| compound | symmetry | system | functional | remark | IP [eV] | experiment |
|---|---|---|---|---|---|---|
| SnBiSbS4 | - | neutral Bi_Sb in a sheet, supercell size: 28 atoms | PBE+D3(BJ) | doubtful | 5.99 | - |
| cubic gallium phosphide | - | (110) slab, 15.4 Å thin film | PBE | - | 5.35 | ionisation energy = 5.98 eV (single crystal, (110) face, 1x1 surface) |
| orthorhombic tantalum pentoxide (Ta2O5) | Pmmn | (010) slab, 19.5 Å thin film | PBEsol | - | 5.64 | - |
| trigonal MgZnSSe | P3m1 | (11-20) slab, 6.1 Å thin film | SCAN | - | 6.30 | - |
| zinc-blende aluminum nitride | - | (110) slab, 18.6 Å thin film | PBE | - | 5.64 | AlN (P63mc): ionisation energy = 9.5 eV (air-exposed epitaxial film, unchanged after sputter and anneal, synchrotron ARUPS) |
| trigonal MgCd2SeTe2 | P3m1 | (11-20) slab, 8.9 Å thin film | PBEsol+D3 | - | 5.57 | - |
| titanium dioxide (anatase) | - | (100) slab, 3.8 Å thin film | optB88-vdW | - | 7.73 | TiO2 (anatase, I41/amd): ionisation energy = 7.3 eV (valence band maximum relative to vacuum) |
| alpha-lead(II) oxide | P4/nmm | ultrathin sheet, N = 2 layers | PBE0@PBE | - | 5.39 | - |
| monoclinic ordered GeS0.75Se1.25 | C2 | (100) slab, 5.1 Å thin film | HSE06@PBE | - | 5.79 | - |
| orthorhombic ordered Hf0.25Zr0.75O2 | Immm | (001) slab, 10.4 Å thin film | LDA | - | 7.25 | - |
| fluorite-type lead fluoride | - | (111) slab, 3.4 Å thin film | LDA | - | 7.08 | - |
| orthorhombic ordered W0.5Mo0.5O3 | Pmc2_1 | ultrathin sheet, 1L | HSE06@PBE | doubtful | 9.26 | - |
| orthorhombic copper gallium sulfide (CuGaS2) | Pmn2_1 | (100) slab, 3.8 Å thin film | r²SCAN+D3(BJ)-ATM | - | 5.35 | - |
| indium gallium aluminum telluride (InGa2Al3Te6) | - | ultrathin sheet | optB86b-vdW | doubtful | 5.29 | - |
| trigonal ordered ZnS0.5Se0.5 | P3m1 | (11-20) slab, 3.9 Å thin film | PBEsol | - | 6.15 | - |
| zinc-blende gallium nitride | F-43m | (110) slab, 8.0 Å thin film | r2SCAN | - | 5.96 | GaN (P63mc): ionisation energy = 7.5 eV (p-type; sum of electron affinity and band gap) |